Formula  Symmetry  Method  Mean bond length between the Hg site and its 3 nearest neighbours [Å]
PbZn2HgSe2Te2  No. 8  DFT (PBEsol)  2.583